Formula & Space group & Functional & Remark & Result \\
\hline
La7Ti8Sb8O45(TeO3) & P1 & DFT-HSE06 & the magnetic order is undecided & largest atomic moment 0.65 μB; magnetisation 0.01 T \\
hexagonal ZrCoSn & P-62m, no. 189 & DFT-r2SCAN & - & largest atomic moment 1.33 μB; magnetisation 0.00 T; size of the spin polarisation at Fermi level 0.00 %; lead of parallel spins over the best other order -90 meV per magnetic atom \\
monoclinic Ag₂TiAl & P2/m, no. 10 & DFT-r2SCAN & - & largest atomic moment 0.72 μB; magnetisation 0.00 T; size of the spin polarisation at Fermi level 0.00 %; lead of parallel spins over the best other order -18 meV per magnetic atom \\
tetragonal Li₂CoNiAl₄ & P4/mmm, no. 123 & DFT-PBEsol & - & largest atomic moment 0.35 μB; magnetisation 0.00 T; size of the spin polarisation at Fermi level 0.00 %; lead of parallel spins over the best other order -5 meV per magnetic atom \\